DFT results

According to scalar-relativistic ωB97M-V, an isolated system of one neutral boron atom and one neutral arsenic atom (zero of energy at infinitely separated atoms, lowest electronic state obtained) (remark: not checked against measurements) has an interatomic potential at 0.8 Å of 73.87 eV, an interatomic potential at 0.9 Å of 46.85 eV, an interatomic potential at 1 Å of 29.40 eV, an interatomic potential at 1.1 Å of 17.64 eV, an interatomic potential at 1.2 Å of 9.697 eV and an interatomic potential at 1.3 Å of 4.485 eV.
At the HSE06 on r²SCAN geometries level, interstitial In in amorphous Ta2O5 (midgap Fermi level) (remark: not checked against measurements; a learned potential made the glass) shows a preferred charge state of 3 e.
According to r2SCAN, an O atom (bonded to 3 In; 3.97 Å from the defect) at an O vacancy holding one H (charge -1; as H on metal; the missing O was bonded to 1 In, 1 Ga and 2 Zn; nearest metals In at 1.8 Å, Zn at 2.0 Å, Zn at 2.3 Å, Ga at 2.7 Å and Ga at 3.5 Å) in a-InGaZnO (In:Ga:Zn = 2:1:1) (remark: not checked against measurements; a learned potential made the glass; it may ionize in a larger cell; metals trap two of the electrons, and in HSE06 such forms are almost never as stable as charge +1; without the cell's charged background, about 0.2 eV higher per unit of positive charge; with the core hole its sign may differ) has an initial-state ΔBE(O 1s) vs. the O mean in the defect-free film of -0.30 eV and an O 1s binding energy shift in the initial-state approximation, relative to the same atom without the defect of 0.04 eV.
According to ωB97M-V/C-PCM//B3LYP-D4, the aqueous Si(OH)3-OSiH3 + HF reaction (Si–O cleavage, SiO2 cluster model) (4 additional explicit H₂O, etchant at 1 mol L⁻¹, associative reaction path) (remark: this method missed its lab check) has a ΔG‡ at 25 °C (maximum rise in G from the reactants or any prior minimum) of 69.6 kJ mol⁻¹ and a log10 of the per-bond transition state theory rate in s⁻¹ at 25 °C in 1 M etchant of 0.6.
According to r2SCAN, Rh (fcc) sigma-3 (112)[1-10] symmetric tilt grain boundary containing Cl (one impurity atom per 0.71 nm²) (remark: only its sign was checked against measurements) has a Rice-Wang strengthening energy per solute atom (positive = strengthening, negative = embrittling), solute left at its as-cleaved site of -2.60 eV and a change in work of separation per area, solute retained at the site exposed by cleavage of -0.59 J m⁻².
According to transition-state theory on optB88-vdW//r²SCAN+rVV10, the reaction OH* + CF3C2H4SH → C3H4F3S* + H2O on amorphous Al2O3 with 7.2 OH per nm² (1.11 nm² cell, gas at 10 Pa) (remark: not checked against measurements; one patch of a glass that a learned potential made; the slab has a lower form) has a k_B T² d ln k_des/dT for the gaseous product at 250 °C of 0.76 eV and a log10 k_des (k_des in s⁻¹) for the gaseous product at 250 °C of 8.3.
According to r2SCAN, an O atom (bonded to 4 In; 3.38 Å from the defect) at interstitial H (charge +1; as a hydroxyl; nearest metals In at 2.4 Å, In at 2.7 Å, In at 2.8 Å, In at 2.9 Å and In at 3.3 Å) in amorphous In-Zn-O with In:Zn = 2:1 (remark: not checked against measurements; a learned potential made the glass; without the cell's charged background, about 0.2 eV higher per unit of positive charge; with the core hole its sign may differ) has an initial-state ΔBE(O 1s) vs. the O mean in the defect-free film of 0.07 eV and an O 1s binding energy shift in the initial-state approximation, relative to the same atom without the defect of 0.22 eV.
At the transition-state theory on optB88-vdW//r²SCAN+rVV10 level, the reaction [C4H9S]* + Hf(NEtMe)4 → NEtMe* + [C4H9S]Hf(NEtMe)3* (Hf(NEtMe)4 = tetrakis(ethylmethylamido)hafnium) at a full inhibitor layer of butanethiol (bound by BuSH → C4H9S* + ½ H2; 6.1 per nm²), less one molecule per cell, on bare Cu(111) slab (cell footprint 1.48 nm², gas pressure set to 10 Pa) (remark: not checked against measurements; a higher saddle may lie on the way; a surface atom is drawn up, over an unknown barrier; an inhibitor lifts off the surface, over an unknown barrier; an unconfirmed saddle; with estimated vibrations) shows a log10 of the rate constant from the adsorbed state in s⁻¹ at 250 °C of -6.0.
At the r²SCAN+rVV10 with PBEsol's Born charges and ε∞ level, (Ga, W) co-doped rutile TiO2 with 2 Ga and 1 W on Ti sites in 8 formula units (lowest in energy of the configurations sampled, zero-stress C2 structure, undistorted rutile axes a ≤ b, monodomain at 0 K with strain held fixed) (remark: this method missed its lab check; functionals disagree on whether it's polar; seems to include a switch that may be irreversible; the cell is polar, so this may be a frozen ferroelectric's response; undoped rutile TiO2 comes out much too soft) shows a large-signal ε_r (E ∥ b, ±1 MV/cm) of 197, an induced polarisation along the b axis at 1 MV/cm, in the stiffer sense of 10.58 μC/cm2, an energy stored per unit volume in a 1 MV/cm field along the stiffer of the ±b directions of 4.04 J/cm³, an induced polarisation along the b axis at 1 MV/cm (softer polarity) of 24.15 μC/cm2 and an energy storage density at 1 MV/cm along b, in the softer direction of 4.17 J/cm³.
At the RPBE level, interstitial F at the Σ3 (111)[1-10] symmetric tilt grain boundary in CsCl-type NiAl (1.76 solute atoms per nm²) (remark: not checked against measurements) shows an energy of segregation from the same kind of site in bulk NiAl to the most stable site (negative if bound) of -1.35 eV.
According to r2SCAN, Al on Ga's site next to interstitial H in wurtzite GaN in P63mc (charge +1, Cs symmetry, atom: the defect's Al, with 4 N and 1 H as neighbours) has a largest eigenvalue of the on-site force-constant matrix (all other atoms held fixed) of 22.9 eV/Å², a middle eigenvalue of the on-site force-constant matrix with all other atoms held fixed of 22.6 eV/Å² and an on-site IFC (softest axis, other atoms fixed) of 21.3 eV/Å².
According to optB88-vdW//rev-vdW-DF2, AlCp adsorbed on Al-terminated γ-TiAl(110) (remark: the same calculation in rev-vdW-DF2 missed its lab check) has a formation energy (against AlCp(g)) of -1.95 eV and a formation energy w.r.t. Al(s) + CH4(g) + H2(g) of 4.64 eV.
At the rev-vdW-DF2//r²SCAN+rVV10 level, an inhibitor layer of aniline (bound by aniline → C6H6N* + ½ H2) on bare Co(0001) slab (supercell area of 1.47 nm²) (remark: r2SCAN+rVV10 missed its lab check on layers' densities and losses) shows an areal density at saturation (limit: no sites left, or further molecules bound more than 1.2 eV less strongly than the first) of 2.7 molecules per nm².
At the RPBE on rescaled r²SCAN cells level, amorphous TiB2 (NM calculation) (remark: not checked against measurements; a learned potential made the glass) shows a mass density, ρ of 4.07 g/cm^3.
According to LDA, t-phase HfO2 (space group P42/nmc) with 12.5 cation% In and 12.5 cation% Ta (no applied stress, one SQS realization with cell contents Hf24In4Ta4O64) (remark: the same calculation in r2SCAN+rVV10 missed its lab check; the tetragonal cell is distorted, and is tetragonal only on average) has a mean static relative permittivity at constant strain of 39.5, a minimum principal value of the static relative permittivity tensor at fixed strain of 18.2, an intermediate principal static κ at fixed strain of 44.2 and a highest principal static relative permittivity at constant strain of 56.1.
At the CCSD(T)//ωB97X-D3(BJ) level, the gas-phase ion-pair formation e⁻ + GeMe3(vinyl) → GeMe3⁺ + C2H3⁻ + e⁻ (remark: not checked against measurements) shows a thermochemical threshold at 0 K of 9.50 eV.